a (100)-oriented tetragonal Sn2Au2Sr surface (#129) (4.6 Å thick film) was studied in DFT (r2SCAN), where its surface energy γ equals 0.61 J m⁻².

Within DFT (r2SCAN), trigonal IrLaSbO6 (#149) is found to have a density of states N(E) averaged over approximately E_F ± 0.4 eV of 0.396 states/eV per atom, a near-E_F spin polarization of -70.52 % and a max. atomic spin moment m_s of 0.539 μ_B.

tetragonal Mg2SeTe (#123) was studied in hybrid DFT (HSE06), where its enthalpy of formation equals -1.13 eV/atom.

Within rVV10, Zr incorporated on the Y sublattice (Zr_Y) in orthorhombic SnYSe2O (#67) (1 out of 6) (remark: doubtful) is found to have an energy of substitution of 0.21 eV.

tetragonal MnCrMg6O8 (#123) was studied in DFT (LDA), where its density of states N(E) averaged over approximately E_F ± 0.4 eV equals 0.403 states/eV per atom, its near-E_F spin polarization equals 4.50 % and its max. atomic spin moment m_s equals 4.677 μ_B.

triclinic InHgTlBr3Cl3 (#1) was studied in SevenNet-l3i5 (machine-learned potential), where its bulk modulus B_0 equals 9 GPa.

a (010)-oriented orthorhombic CrU2N3 surface (#71) (3.7 Å thick film) was studied in DFT (LDA), where its density of states N(E) averaged over approximately E_F ± 0.2 eV equals 1.684 states/eV per atom, its near-E_F spin polarization equals 44.12 % and its max. atomic spin moment m_s equals 2.097 μ_B.

Within DFT-PBEsol, a (110)-oriented tetragonal Co3Fe2Mn surface (#123) (8.0 Å thick film) is found to have a density of states N(E) averaged over approximately E_F ± 0.2 eV of 0.918 states/eV per atom and a max. atomic spin moment m_s of 3.409 μ_B.

Within rev-vdW-DF2, Sc incorporated on the Ta sublattice (Sc_Ta) in tetragonal RuNb2Ta2 (#139) (1 out of 10) is found to have a density of states N(E) averaged over approximately E_F ± 0.4 eV of 0.699 states/eV per atom.

Within DFT-PBEsol, In3P2As (Pmn21) (remark: without LO-TO splitting) is found to have a highest-frequency Γ mode without LO–TO splitting of 329 1/cm.

WN2 (P6422) was studied in DFT (r2SCAN), where its unit-cell parameter a equals 5.808 Å, its lattice constant c equals 6.393 Å, its crystal density equals 5.652 g cm⁻³, its mean nearest-neighbour distance equals 1.843 Å and its minimum interatomic distance equals 1.843 Å. Measurements on WN2 (phase not stated) find a density of 7.7 g/cm³ (298 K).

Within hybrid DFT (HSE06), the (110) surface of NbIr5Ga4 (P4/mmm) (6.2 Å film) (remark: doubtful: it includes the strain energy of another functional's geometry) is found to have a surface energy γ of 2.11 J m⁻².